Calculated properties

single-layer SnS with the SnS structure, zigzag lattice constant changed by +2%, armchair unchanged, internal coordinates relaxed from a polar input structure | HSE06 on r2SCAN+rVV10 geometries (remark: not checked against measurements) | in-plane 2D electric polarization 332 pC/m | effective charge per metal atom averaged over the polar displacement 4.1 e